Simulation summary

a-Te<sub>67</sub>Si<sub>33</sub> was studied in r²SCAN+rVV10 (remark: a learned potential made the glass; this method failed its lab check; its conductivities tend to be low), where its diffuson thermal conductivity (Allen-Feldman) at 300 K equals 0.118 W/mK and its 300 K thermal diffusivity equals 0.112 mm²/s.

a-Se<sub>61</sub>S<sub>31</sub>Ge<sub>8</sub> was studied in r²SCAN+rVV10 (remark: a learned potential made the glass; this method failed its lab check; its conductivities tend to be low), where its diffuson thermal conductivity (Allen-Feldman) at 300 K equals 0.129 W/mK and its 300 K thermal diffusivity equals 0.0995 mm²/s.

amorphous Al<sub>2</sub>O<sub>3</sub>/TiO<sub>2</sub>-doped HfO<sub>2</sub> (12.4 mol% Al<sub>2</sub>O<sub>3</sub> and 7.9 mol% TiO<sub>2</sub>) was studied in r²SCAN+rVV10 (remark: a learned potential made the glass; this method failed its lab check; its conductivities tend to be low), where its diffuson thermal conductivity (Allen-Feldman) at 300 K equals 0.852 W/mK and its 300 K thermal diffusivity equals 0.336 mm²/s.

a-Bi<sub>2</sub>O<sub>3</sub>-TiO<sub>2</sub>-TeO<sub>2</sub> (20.5 mol% Bi<sub>2</sub>O<sub>3</sub> and 8.4 mol% TiO<sub>2</sub>, balance TeO<sub>2</sub>) was studied in r²SCAN+rVV10 (remark: a learned potential made the glass; this method failed its lab check; its conductivities tend to be low), where its diffuson thermal conductivity (Allen-Feldman) at 300 K equals 0.489 W/mK and its 300 K thermal diffusivity equals 0.239 mm²/s.

Within r²SCAN+rVV10, a-Al<sub>2</sub>O<sub>3</sub>-B<sub>2</sub>O<sub>3</sub>-ZrO<sub>2</sub> (23.8 mol% B<sub>2</sub>O<sub>3</sub> and 9.5 mol% ZrO<sub>2</sub>, balance Al<sub>2</sub>O<sub>3</sub>) (remark: a learned potential made the glass; this method failed its lab check; its conductivities tend to be low) is found to have a diffuson thermal conductivity (Allen-Feldman) at 300 K of 1.19 W/mK and a 300 K thermal diffusivity of 0.506 mm²/s.

Within r²SCAN+rVV10, a-Nb<sub>2</sub>O<sub>5</sub>-TiO<sub>2</sub> (33.3 mol% Nb<sub>2</sub>O<sub>5</sub>, balance TiO<sub>2</sub>) (remark: a learned potential made the glass; this method failed its lab check; its conductivities tend to be low) is found to have a diffuson thermal conductivity (Allen-Feldman) at 300 K of 0.962 W/mK and a 300 K thermal diffusivity of 0.402 mm²/s.

Within r²SCAN+rVV10, a-Se<sub>44</sub>Ge<sub>36</sub>As<sub>20</sub> (remark: a learned potential made the glass; this method failed its lab check; its conductivities tend to be low) is found to have a diffuson thermal conductivity (Allen-Feldman) at 300 K of 0.180 W/mK and a 300 K thermal diffusivity of 0.125 mm²/s.

Within r²SCAN+rVV10, amorphous Ta61Ge39 oxide (remark: a learned potential made the glass; this method failed its lab check; its conductivities tend to be low) is found to have a diffuson thermal conductivity (Allen-Feldman) at 300 K of 0.599 W/mK and a 300 K thermal diffusivity of 0.290 mm²/s.